DFT results

According to optB88-vdW on rev-vdW-DF2 geometries, an ordered monolayer of the phosphonic acid C11H25O3P (R-PO(OH)2 → RPO3H* + ½ H2, R = undecyl) on clean cobalt (0001) surface (3.17 molecules per nm², 1 per cell) (remark: not checked against measurements; uncertain by about 0.2 μB) has a change in the ferromagnetic slab's spin moment on coating of 0.1 μB per molecule.